formula & symmetry & system & method & remark & result \\
\hline
Ti$_2$CN & I4$_1$/amd, no. 141 & chlorine interstitial migration, kick-out configuration with Cl in place of C at the energy minimum, transport along the fastest axis [001] & RPBE + harmonic transition-state theory on rescaled r2SCAN geometries and vibrations & not checked against measurements; the lowest interstitial has a host atom off its site, which may take a high barrier to reach; in the undisturbed crystal it would dissolve less, bind to vacancies much more strongly and perhaps move faster; the small cell strains the interstitial, raising its energy; the small cell strains the saddle, raising its energy; a lower path may have been missed; most of the impurity would be trapped at vacancies, so a measured diffusivity would be lower; reaching this path from the most stable site may cost more & base-10 logarithm of the diffusivity D (m²/s) at 100 °C -63.3; base-10 logarithm of the diffusivity D (m²/s) at 400 °C -38.3; base-10 logarithm of the diffusivity D (m²/s) at 800 °C -26.8; effective activation energy of diffusivity, −k$_B$ d(ln D)/d(1/T), at 400 °C 4.15 eV; log10 D$_0$ (D$_0$ in m²/s, T = 400 °C) -7.3 \\
1H-WS$_2$ monolayer (free-standing) with two nearest-possible S vacancies on opposite faces, plus one P atom & - & - & HSE06-D3(BJ) on r2SCAN+rVV10 geometries & r2SCAN+rVV10 missed the one such barrier measured; bonds of the sheet break open; only between two bound sites, not for getting free; leaving the opening costs more; partly strain, at r2SCAN+rVV10's lattice constant & ΔE‡ for passage through the sheet (from the landing site) 2.36 eV \\
H$_3$O⁺-mediated Si–N hydrolysis in the SiN_x cluster model SiF$_3$-NHSiH$_3$ in aqueous acid & - & 6 additional explicit H₂O, etchant at 1 mol L⁻¹, associative reaction path & r2SCAN-D4/SMD//B3LYP-D4 & this method missed its lab check & Gibbs free energy of the third intermediate (adduct) relative to the separated reactants at 25 °C -13.4 kJ mol⁻¹; Gibbs free energy of the product complex relative to the separated reactants at 25 °C -38.3 kJ mol⁻¹ \\
MoN & Pnma, no. 62 & iron dopant on a molybdenum site, Δμ$_i$ ≤ 0 and vacancy E$_f$ ≥ 0 as the only bounds on the rich limits, no limits from other compounds & DFT-r2SCAN & not checked against measurements; the perfect host can distort, which makes this less sure & dissolution energy of Fe from bulk Fe (Mo-rich) 1.02 eV; dissolution energy of Fe from bulk Fe (N-rich) 0.00 eV \\
the reaction CHC(C)N* → CHCC* + N* on Co/Si-terminated CoSi2(110) & - & - & optB88-vdW//rev-vdW-DF2 & not checked against measurements & reaction energy E$_{rxn}$, non-interacting separate adsorbates 0.80 eV \\
amorphous InGaO_x (In/Ga = 1/1) & - & In atom (with a share of the trapped electrons; neighbours O at 2.08, 2.10, 2.15 and 2.20 Å; nearest metal In at 2.77 Å; 2.77 Å from the defect) at interstitial H (charge -1; as a hydroxyl; nearest metals Ga at 2.5 Å, In at 2.5 Å, In at 2.7 Å, In at 2.7 Å and In at 2.8 Å) & DFT-r2SCAN & a learned potential made the glass; it may ionize in a larger cell; metals trap two of the electrons, and in HSE06 such forms are almost never as stable as charge +1; includes a lasting rearrangement of the glass & s-electron gain inside the atomic sphere vs. the same atom with no defect 0.09 \\
near-interface H_i at the GaN(1$\bar{1}$00)/SiO$_2$ interface & - & 1.3 Å into GaN from interface 2, bonded to 1 N in charge state +1 and to 3 Ga in charge state -1 & DFT-HSE06 & one site in one model; its depth differs with its charge; this method missed its lab check; includes rebonding & ΔQ between the relaxed geometries of charge states +1 and -1 10.2 amu^½ Å \\
bare SnO$_2$(110) in the rutile structure & - & ordered monolayer of the alcohol C10H5F17O (R-OH → RO* + H*, R = 1H,1H,2H,2H-perfluorodecyl, H* on a surface anion), coverage 2.33 molecules nm⁻², 1 per surface cell & BEEF-vdW on rev-vdW-DF2 geometries & this kind of calculation missed its lab check; sensitive to the slab's thickness; such changes were mostly too negative & work function shift ΔΦ on coating (vacuum-level step, excluding band bending) -0.23 eV \\
reaction GeH$_2$(GeH$_3$)-GeH$_3$ + H2O (Ge-Ge cleavage, aqueous, Ge cluster model) & - & without additional explicit water molecules, etchant 1 mol L⁻¹, direct path (no adduct) & r2SCAN-D4/SMD//B3LYP-D4 & this method missed its lab check; ωB97M-V's barriers for Ge and SiGe are far above those from measured etch rates & Gibbs energy of activation at 25 °C taken as the largest increase from the reactants or any preceding minimum 192.9 kJ mol⁻¹; log10 of the Eyring rate constant per bond (s⁻¹) in pure water at 25 °C -21.0 \\
fluorinated β-Ga$_2$O$_3$(010) with 11.6×10¹⁴ F/cm² & - & ligand transfer F* + BCl3 → Cl* + BFCl2, which hands Cl to a top Ga atom (originally bonded to 3 F and 2 O), lateral cell area of 1.37 nm² & HSE06-D3(BJ)//r2SCAN+rVV10 & not checked against measurements; the surface is metastable, as it has a lower form & E$_{ads}$ before reaction (negative = bound) -1.49 eV \\
HfZrO4 & Pc & vacancy of O next to a vacancy of Zr, on the O site with 2 Hf + 1 Zr neighbours at a mean 2.11 Å, net spin 1 μB at charge +1 and 0 μB at charge 0, in a metastable form at charge 0 & DFT-r2SCAN & this method missed its lab check & (+/0) charge transition level above the VBM 0.79 eV; (+/0) charge transition level below the CBM 3.67 eV \\
hydrolytic Si–Cl bond cleavage by aqueous acid (H$_3$O⁺) in the Si(SiH$_3$)$_3$–Cl cluster model of halogen-etched Si & - & 4 additional explicit H₂O, etchant at 1 mol L⁻¹, associative reaction path & PBE0-D3(BJ)/SMD//B3LYP-D4 & this method missed its lab check; probably too high, as the hydronium must stay beside the bond & Gibbs energy of activation at 25 °C taken as the largest increase from the reactants or any preceding minimum 51.7 kJ mol⁻¹; log10 of the pseudo-first-order Eyring rate constant per bond in s⁻¹ at 25 °C and 1 mol/L etchant 3.7 \\
4H-SiC & P63mc & Mg on Si's site next to interstitial H, on the quasi-cubic site of Si, net spin 1 μB at charge 0 and 0 μB at charge -1 & DFT-r2SCAN & - & mass-weighted atomic displacement between the relaxed 0 and -1 charge states 0.58 amu^½ Å; maximum ionic displacement between the 0 and -1 charge states 0.05 Å \\
α-quartz SiO$_2$ & - & sulfur dopant on an oxygen site adjacent to a carbon dopant on a silicon site, charge -1, spin 1/2, about C1 symmetry, nucleus: O with 1 C at 1.36 Å and 1 Si at 1.62 Å, 1.36 Å from the atom with the most spin & r2SCAN on HSE06 geometries & a lower, rearranged state exists; in a test radical the isotropic part was over 25% off the all-electron value & ¹⁷O isotropic hyperfine coupling constant -19.6 MHz; electron–nuclear dipolar coupling constant T for ¹⁷O (A∥ = A$_{iso}$ + 2T) -18.6 MHz \\
hydroxylated anatase TiO2(001), with 4.7 terminal OH per nm² & - & C atom (bonded to 2 N, and to Ti of the surface) of intact adsorbed 1,3-dimethylimidazol-2-ylidene, coverage 0.78 per nm² & PBEsol ΔSCF on r2SCAN+rVV10 geometries & the real surface's full reconstruction is left out; at best metastable, as a reacted form is lower & C 1s binding energy (referenced to the vacuum level of the adsorbate-free surface, calibrated to one measured line) 291.08 eV \\
NF3 adsorbed on Si(100)-(2×1), with one F on each dimer atom & - & coverage 0.85 per nm², reacted: split into N (on Si) and 3 × F (on Si), 3 F-N bonds opened & ωB97M-V//r2SCAN+rVV10 & not checked against measurements; other products may be lower & reactive adsorption energy from the gas (negative if exothermic) -12.96 eV \\
gaseous POBr & - & name: bromooxophosphorus & binary-encounter-Bethe (BEB) theory on G0W0 levels//ωB97X-D3(BJ) & not checked against measurements & electron-impact ionization rate constant (Maxwellian EEDF, T$_e$ = 2 eV) 1.9e-16 m³/s; electron-impact ionization rate constant (Maxwellian EEDF, T$_e$ = 3 eV) 1.7e-15 m³/s; electron-impact ionization rate constant (Maxwellian EEDF, T$_e$ = 5 eV) 1.2e-14 m³/s; electron-impact ionization rate constant (Maxwellian EEDF, T$_e$ = 10 eV) 6.1e-14 m³/s \\
hydroxylated ($\bar{1}$11) surface of monoclinic HfO$_2$ (2.3 terminal OH/nm², 2.3 bridging OH/nm², 2.3 H$_2$O/nm²) & - & N atom (bonded to 2 H and C, and to Hf of the surface; donating an H bond to O) of intact adsorbed aniline, adsorption density 0.76 nm⁻² & PBEsol ΔSCF on r2SCAN+rVV10 geometries & not checked against measurements & N 1s XPS chemical shift vs. N bonded to 2 H and C in gas-phase aniline (C6H5NH2) -0.34 eV \\
TaN & Fm-3m & free-standing 0.66 nm thick (100) film, 3 atomic layers, 300 K, current along [011] & RPBE on rescaled r2SCAN geometries & not checked against measurements & conductance per unit width in the ballistic limit 15.0 G₀/nm; conductance per unit cross-section in the ballistic limit 1.75 ×10¹⁵ S/m²; bulk-normalized ballistic conductance per area 1.08; CRTA conductivity divided by the bulk value at identical τ 0.781 \\
clean W(100) surface & - & one impact of a neutral 25 eV He atom, target at 0 K, bombarded at normal incidence, line of incidence 0.55 Å from W in the surface plane and 1.49 Å from W 1.5 Å beneath it, depth zero at the highest host atom, negative on the vacuum side & r2SCAN molecular dynamics & one trajectory, not a mean & potential energy gain after 13.1 fs 1.84 eV; potential energy gain after 17.1 fs 0.74 eV; potential energy gain after 22.9 fs 0.54 eV; potential energy gain after 28.7 fs 0.29 eV; potential energy gain after 32.5 fs 0.32 eV; potential energy gain after 72.9 fs 0.94 eV \\
Ta(CH$_3$)$_3$Cl$_2$(ads) → Ta(CH$_3$)$_2$Cl$_2$(ads) + CH$_3$(ads) on Al$_3$Ta(110) (Al termination, Al precoverage 17.2 nm⁻²) & - & simulation cell of 1.4 nm² in the surface plane & r2SCAN+rVV10//rev-vdW-DF2 & the same calculation in rev-vdW-DF2 missed its lab check on clean surfaces' barriers; it binds differently on the clean surface; DFT didn't follow the whole path; the clean surface's value is doubtful & transition-state energy relative to that on the clean surface, both referenced to the gas phase 0.46 eV \\
(001)-oriented monoclinic HfO$_2$ on amorphous SiO$_2$ & - & O atom (bonded to 3 Hf at 2.02 to 2.09 Å; 2.5 Å from the defect's centre; 3.3 Å into the monoclinic HfO2 from the interface) at an O vacancy (charge -1; spin moment 1 μB; 2.5 Å into the monoclinic HfO2 from the interface) in a stack & HSE06 ΔSCF & atoms' shifts narrowly missed their lab check; one small model of the interface; the mean of any spin-split line & O 1s core-level shift relative to the same atom in the defect-free structure -0.34 eV \\
amorphous GaZnO_x (Ga/Zn = 1/1) & - & Zn atom (bonded to 4 O; 3.96 Å from the defect) at interstitial H (charge -1; as H on metal; nearest metals Ga at 1.6 Å, Zn at 2.2 Å, Ga at 2.5 Å, Zn at 2.9 Å and Zn at 3.0 Å) & LAK on r2SCAN geometries & such values missed their lab check; a learned potential made the glass; usually not the lowest form at this charge & ⁶⁷Zn NMR quadrupolar coupling parameter C_Q -14.1 MHz \\
Si$_2$H$_6$(a) → SiH$_3$SiH$_2$(a) + H(a) on the Rh(211) surface with a preadsorbed chlorine density of 5.6 atoms/nm² & - & simulation cell of 1.07 nm² in the surface plane & r2SCAN+rVV10//rev-vdW-DF2 & the same calculation in rev-vdW-DF2 missed its lab check on clean surfaces' barriers; the saddle has no imaginary mode on a rigid slab; the saddle is mainly another motion than the bond's breaking; the slab's lower magnetic state isn't used & transition-state energy relative to the gas-phase reactant -0.29 eV \\